First-principles data

1. bixbyite indium oxide, Li(In), -2 charge state, on the C2 indium site: PBEsol lithium–oxygen distance for the 2 closest oxygen neighbors 2.07 Å, lithium–oxygen separation for the 3rd to 4th closest neighbouring oxygen atoms 2.32 Å, d(Li–O) for the 5th–6th nearest O atoms 2.41 Å
2. m-hafnium oxide, Li(Hf), charge state -3: PBEsol d(Li–O) for the 7th nearest O atom 2.56 Å
3. tetragonal rutile tin dioxide, Li(Sn), charge state -3: r2SCAN lithium–oxygen distance for the 2 closest oxygen neighbors 2.10 Å, k_stretch(Li–O) for the 2 nearest O atoms 0.3 eV/Å², lithium–oxygen separation for the 3rd to 6th closest neighbouring oxygen atoms 2.14 Å, radial force constant per pair for the 3rd to 6th shortest Li–O distances -0.1 eV/Å²
4. wurtzite zinc oxide in P63mc, Li(i), charge state +1: HSE06 d(Li–O) for the 4th–6th nearest O atoms 2.63 Å, bond-stretching force constant k between Li and its 4th through 6th closest O atoms -1.0 eV/Å²
5. wurtzite BeO in P63mc, Li on Be's site, charge -1: PBEsol lithium–oxygen distance for the 3 closest oxygen neighbors 1.79 Å, k_stretch(Li–O) for the 3 nearest O atoms 5.3 eV/Å², d(Li–O) for the 4th nearest O atom 1.82 Å, bond-stretching force constant k between Li and its 4th closest O atom 4.5 eV/Å²
6. α-Ga2O3 in R-3c, interstitial Li, charge +1: r2SCAN lithium–oxygen distance for the 6 closest oxygen neighbors 2.02 Å, k_stretch(Li–O) for the 6 nearest O atoms 0.6 eV/Å², lithium–gallium distance for the 2 closest gallium neighbors 2.21 Å, k_stretch(Li–Ga) for the 2 nearest Ga atoms 5.9 eV/Å²
7. rhombohedral indium gallium zinc oxide in R3m, Li(Ga), ordered cell, defect charge -2: PBEsol (remark: its small supercell probably lowers the symmetry) lithium–oxygen distance for the 3 closest oxygen neighbors 2.00 Å, k_stretch(Li–O) for the 3 nearest O atoms 1.0 eV/Å², d(Li–O) for the 4th nearest O atom 2.03 Å, bond-stretching force constant k between Li and its 4th closest O atom 0.7 eV/Å², d(Li–O) for the 5th nearest O atom 2.17 Å, bond-stretching force constant k between Li and its 5th closest O atom -0.3 eV/Å²
8. MgO in Fm-3m, interstitial Li, charge +1: r2SCAN lithium–oxygen distance for the 4 closest oxygen neighbors 1.78 Å, k_stretch(Li–O) for the 4 nearest O atoms 5.8 eV/Å², lithium–magnesium distance for the 4 closest magnesium neighbors 2.06 Å, k_stretch(Li–Mg) for the 4 nearest Mg atoms 5.8 eV/Å²